Calculated properties

NSOF7 in P1 | rev-vdW-DF2 | heat of formation -1.40 eV atom⁻¹
PbGa4S4 in Pa-3 | HSEsol | heat of formation -0.63 eV atom⁻¹
MgNi3B2 in P6222 | DFT (r2SCAN) | heat of formation -0.39 eV atom⁻¹
LaYN2 in R-3m | hybrid DFT (HSE06) | heat of formation -1.54 eV atom⁻¹
WSi2As4 in R3m | DFT (r2SCAN) | heat of formation -0.09 eV atom⁻¹
antiperovskite Mg3BiN | DFT (r2SCAN) | heat of formation -0.64 eV atom⁻¹
Tl2MgSnTe4 in I-42m | r2SCAN+rVV10 | heat of formation -0.51 eV atom⁻¹
ZrOS in R-3m | hybrid DFT (HSE06) | heat of formation -2.63 eV atom⁻¹
TiSi2O3N2 in Cmcm | DFT (r2SCAN) | heat of formation -2.11 eV atom⁻¹
NbTe2 in P63/mmc | r2SCAN+D4 | heat of formation -0.55 eV atom⁻¹
rocksalt MgS | DFT (r2SCAN) | heat of formation -1.68 eV atom⁻¹ [observed: formation enthalpy -346 kJ/mol (298.15 K)]
ScCdBi in P4/nmm | rev-vdW-DF2 | heat of formation -0.38 eV atom⁻¹
ZnRuS4 in P21/c | hybrid DFT (HSE06) | heat of formation -0.60 eV atom⁻¹
Ba4Bi2Te in I-42d | r2SCAN+rVV10 | heat of formation -1.49 eV atom⁻¹
BaCaTaN3 in P21/c | DFT (r2SCAN) | heat of formation -1.38 eV atom⁻¹
LuVIr2SbAs in P-4m2 | hybrid DFT (HSE06) | heat of formation -0.84 eV atom⁻¹